First-principles data

When an O atom (bonded to 4 Zn; 3.04 Å from the defect) at interstitial H (charge -1; as H on metal; nearest metals Zn at 1.6 Å, Zn at 1.7 Å, Ga at 2.7 Å, In at 2.9 Å and In at 3.3 Å) in amorphous InGaZnO4 (cooled at 3 K/ps) is calculated with LAK on r²SCAN geometries (remark: such values missed their lab check; a learned potential made the glass; usually not the lowest form at this charge), the ¹⁷O quadrupole coupling C_Q (eQV_zz/h) is 1.13 MHz.